Calculated properties

low-cristobalite SiO2(101) with 4.9 single silanol groups per square nanometre, reaction O-CrO2Cl* + H2O → O-CrO2(OH)* + HCl (co-reactant's ligand exchange; following O-H* + CrO2Cl2 → O-CrO2Cl* + HCl; the grafted Cr is bonded to one O of the surface), 1.63 nm² surface cell by HSE06-D3(BJ)//r2SCAN+rVV10 (remark: not checked against measurements) -> E_ads before reaction (negative = bound) -0.66 eV, energy change on going from the separated reactants to the separated products 0.26 eV, energy of reaction from isolated reactants to isolated products, at the best site identified 0.12 eV, product-complex energy relative to the separated reactants (products adsorbed, not yet desorbed) -0.11 eV, desorption energy E_des (gaseous product) 0.37 eV